Calculated properties

Compound	System	Method	Remark	Grafting energy per molecule from the vapour onto the ungrafted surface (favourable when negative) [eV]
bare Cu(100) substrate	ordered monolayer of the amine C8H19N (R-NH2 → RNH2*, R = octyl), Γ = 4.51 molecules nm⁻², 2/cell	BEEF-vdW on rev-vdW-DF2 geometries	not checked against measurements; not every molecule is bonded to the surface	-0.99